Computed values

With GGA-PBEsol, we obtain for rhombohedral AlIn2ScO6 (R3) (58% unlike-species pairs, R3 ordering) an E_rel (reference: R3 ordering, 42% unlike pairs) of 9.489 meV atom⁻¹.